## rock-salt TiN (space group Fm-3m), (001) surface, 6.3 Å film
PBE results
work function: 2.85 eV
experiment: TiN (Fm-3m): work function = 4.7 eV

## RhPt (space group R-3m), (11-20) surface, 6.8 Å film
PBEsol results
work function: 4.99 eV

## D022 NbGa3, (100) slab, 3.8 Å film
PBEsol results
work function: 4.02 eV

## WC-type NbN, (11-20) slab, 5.9 Å film
rev-vdW-DF2 results
work function: 4.29 eV
experiment: NbN (phase not stated): work function = 3.92 eV